| Crystal | Symmetry | Theory | Result |
|---|---|---|---|
| ZnBe3P2N6 | P1 | DFT (r2SCAN) | ρ 3.91 g/cm³; energy relative to competing phases 29 meV/atom; energy of cohesion 5.02 eV per atom |
| Cr3SnC | Cmcm | DFT (r2SCAN) | ρ 6.85 g/cm³; energy of cohesion 4.17 eV per atom; density of states at the Fermi level 0.539 per eV per atom |